Within DFT (r2SCAN), Sc2TaNbAuAg (space group Cm, no. 8) (1/1 superlattice) is found to have a DOS near E_F (about ±0.4 eV) of 0.675 states/eV per atom.
Within PW91, Al2MnNi (space group P4/mmm, no. 123) is found to have a DOS near E_F (about ±0.4 eV) of 0.483 states/eV per atom, an electron spin polarization in an energy window around E_F of -19.78 % and a largest atomic spin magnetic moment of 2.237 μ_B.
Within rSCAN, TiWCo4Al2 (space group P4/mmm, no. 123) (1/1 superlattice) is found to have a DOS near E_F (about ±0.4 eV) of 0.395 states/eV per atom, an electron spin polarization in an energy window around E_F of 82.54 % and a largest atomic spin magnetic moment of 1.156 μ_B.
PdIr (space group P-6m2, no. 187) (1/1 superlattice) was studied in DFT (PBE), where its DOS near E_F (about ±0.4 eV) equals 1.667 states/eV per atom, its shear modulus (VRH average) equals 76.27 GPa, its Young's modulus E in the Hill approximation equals 208.0 GPa and its Γ-point frequency of the computational cell's topmost phonon branch equals 199.1 cm^-1.
Within r2SCAN+D3(BJ), ZrSnSe4 (space group C2/m, no. 12) is found to have a DOS near E_F (about ±0.4 eV) of 0.167 states/eV per atom.
Sn2S2TeSe (space group P3m1, no. 156) (1/1 superlattice) was studied in r2SCAN+D3(BJ), where its DOS near E_F (about ±0.4 eV) equals 0.227 states/eV per atom.
Ba2AgAuBi2 (space group P-6m2, no. 187) (1/1 superlattice) was studied in optB88-vdW, where its DOS near E_F (about ±0.4 eV) equals 0.097 states/eV per atom.
Within DFT (PBEsol), MgCuO2 (space group P-6m2, no. 187) is found to have a DOS near E_F (about ±0.4 eV) of 0.414 states/eV per atom.
Within DFT-LDA, Ag5CuSn2 (space group Pmm2, no. 25) is found to have a DOS near E_F (about ±0.4 eV) of 0.280 states/eV per atom.
Zr2CN (space group P-3m1, no. 164) (3/3 superlattice) was studied in DFT (PBEsol), where its DOS near E_F (about ±0.4 eV) equals 0.258 states/eV per atom.
TaNbAsP (space group Pmn21, no. 31) (2/2 superlattice) was studied in DFT (PBE), where its DOS near E_F (about ±0.4 eV) equals 0.245 states/eV per atom.
TaSeS (space group R3m) (2 + 2 superlattice) was studied in DFT (r2SCAN), where its DOS near E_F (about ±0.4 eV) equals 0.520 states/eV per atom.